Calculated properties

copper [Fm-3m], ordered alloy formed by replacing 1 out of every 16 Cu atoms with Cd, neutral Cu15Cd cell of symmetry Im-3m by DFT-r2SCAN → lattice constant a_avg expressed for the parent unit cell 3.628 Å
wolfram [Im-3m], ordered alloy formed by replacing 1 out of every 16 W atoms with Y, neutral W15Y cell of symmetry Pm-3m by DFT-PBEsol → lattice constant a_avg expressed for the parent unit cell 3.179 Å
titanium(III) nitride [Fm-3m], ordered alloy formed by replacing 1 out of every 8 Ti atoms with Zr, neutral Ti7ZrN8 cell of symmetry Fm-3m by DFT-r2SCAN → lattice constant a_avg expressed for the parent unit cell 4.284 Å